Simulation summary

compound  space group  system  theory  result
BaMg2O3  Immm  -  r2SCAN meta-GGA  bulk modulus 117 GPa
calcium pyrovanadate  P-1  -  G₀W₀@r²SCAN, before the exciton  calculated band gap by G0W0, before the exciton 5.33 eV
Ti3GaN2  P6_3/mmc  -  the RPA on formation and cohesion (on r²SCAN's orbitals)  cohesive energy by the RPA 5.74 eV per atom
Ti5Sn  P21/m  (100) surface  r2SCAN meta-GGA  work function 4.26 eV
Co5Ge  Cmmm  -  r2SCAN meta-GGA  formation energy 0.03 eV/atom
OsInSr2O6  P2_1/c  -  HSE06 hybrid DFT  calculated least direct gap 2.54 eV
MnNiTb2O6  P2_1/c  -  r²SCAN+U  shear modulus 92 GPa; Young's modulus 239 GPa
Ba3Si6O12N2  P-3  temperature: 300  Boltzmann equation in the hybrid HSE06  mean lattice thermal conductivity at 300 K by the Boltzmann equation in HSE06 2.42 W/(m K); lattice thermal conductivity in its worst direction at 300 K by the Boltzmann equation in HSE06 1.62 W/(m K); ratio of the best direction's lattice thermal conductivity to the worst's at 300 K by the Boltzmann equation in HSE06 1.75; mean width of the phonons, as a share of their frequency, at 300 K by the Boltzmann equation in HSE06 1.97 %; share of the lattice thermal conductivity that is tunnelling between modes at 300 K by the Boltzmann equation in HSE06 15.18 %